First-principles data

amorphous HfO2 with 6.7 OH groups/nm², surface Hf atom (bonded to 6 O, and to O of the adsorbate; 3.3 Å below the adsorbate-free surface's top heavy atom) beside intact adsorbed tBuOH, areal coverage of 0.84 per square nanometer
functional: PBEsol ΔSCF on r²SCAN+rVV10 geometries
remark: its lab check passed, but had no case like this; one small patch, and a learned potential made the glass; less sure for a transition metal in a compound
Hf 4f7/2 relative binding energy (substrate line set to zero): 0.27 eV